Calculated properties

Crystal & Space group & Case & Functional & Remark & Result \\
\hline
CdTe & F-43m & under (110)[1-10] shear, all other stress components relaxed & r2SCAN meta-GGA & - & strain energy (at 42% shear strain) 136.3 meV/atom; strain energy (at 45.5% shear strain) 159.4 meV/atom \\
hydroxylated monoclinic HfO2(001), with 7.6 bridging OH per nm² & - & reaction O-Zr(C5H5)(NMe2)2* + H2O → O-Zr(C5H5)(NMe2)(OH)* + HNMe2 (co-reactant's ligand exchange; following O-H* + ZrCp(NMe2)3 → O-Zr(C5H5)(NMe2)2* + HNMe2; the grafted Zr is bonded to two O and one OH of the surface), 1.06 nm² cell & r²SCAN+rVV10 & - & length of the new Zr-O bond in the product 2.00 Å \\
orthorhombic YF3 & Pnma & F-site H (H_{F}), on the 8d site with 3 Y + 8 F neighbours at a mean 2.55 Å, in the growth that favours it most, with chemical potentials relative to the elements of -0.71 eV for H and -5.66 eV for F & r²SCAN with HSE06 band edges & an unsure finite-size correction; not checked against measurements & formation energy with Fermi level at valence band top (charge -3) 28.77 eV; formation energy with Fermi level at valence band top (charge -4) 38.68 eV \\
interstitial O in amorphous Ga-Zn oxide (Ga:Zn = 1:1) & - & at a site where it rests at charge 0 as a peroxide ion, with O bonded to Ga at 1.93 Å, Zn at 2.02 Å, and O bonded to Zn at 1.96 Å, Zn at 1.96 Å & DD-PBE0 & a learned potential made the glass; not checked against measurements, and a related check on crystals missed; a single hole may be bound too weakly; one site in one model; may include the glass's own relaxation & transition level below conduction band (0/-1) 1.73 eV; transition level below conduction band (-1/-2) 2.16 eV; transition level above valence band (0/-1) 2.68 eV; transition level above valence band (-1/-2) 2.25 eV \\